First-principles data

SCAN run on ScBiO4 (Cmmm), +1% biaxial strain in the (010) plane finished: median photon energy of the optical transitions = 6.213 eV, strain-induced change in total energy = 3.290 meV per atom, average in-plane stress (tensile positive) = 4.503 GPa
mBEEF run on AlBiSe (Pnma), fixed AlBiTe cell finished: median photon energy of the optical transitions = 3.942 eV
MGGAC run on SrCuSF (P4/nmm) finished: median photon energy of the optical transitions = 7.294 eV
TASK run on La2AlGaO6 (R-3) finished: median photon energy of the optical transitions = 10.57 eV
PBEsol run on In2TaNbO8 (P2) finished: median photon energy of the optical transitions = 6.878 eV
r2SCAN+D3(BJ) run on CH6N3O4Re (P-1), at 2 GPa finished: median photon energy of the optical transitions = 8.224 eV
PBEsol run on LiNbCoAl (F-43m), -2.4% uniaxial strain along [110], other dimensions held finished: median photon energy of the optical transitions = 2.195 eV, strain-induced change in total energy = 7.405 meV per atom, uniaxial stress σ (positive in tension) = -7.709 GPa
Hartree-Fock run on InGa3AsSb3 (Amm2) (remark: doubtful) finished: median photon energy of the optical transitions = 9.527 eV